First-principles data

Q: What does transition-state theory on r²SCAN+rVV10 give for the reaction Mo(PhEt)2 → Mo(PhEt)* + PhEt (Mo(PhEt)2 = bis(ethylbenzene)molybdenum) on a-Si3N4 with 4.3 F/nm² and 4.3 NH/nm² (1.16 nm² supercell, gas pressure 10 Pa) (remark: this method missed its lab check on sticking probabilities; a lower path may exist; an upper limit; crowded by its periodic images; from a constrained structure, not a true saddle; its edge-sharing tetrahedra may be unusually reactive; one patch of a glass that a learned potential made; the slab has a lower form; with estimated vibrations)?
A: The activation energy for reaction out of the adsorbed state from the Arrhenius equation at 250 °C is 2.01 eV, the log10 of the prefactor of the reaction from the adsorbed state in s⁻¹ at 250 °C is 11.1 and the log10 of the rate constant from the adsorbed state in s⁻¹ at 250 °C is -8.3.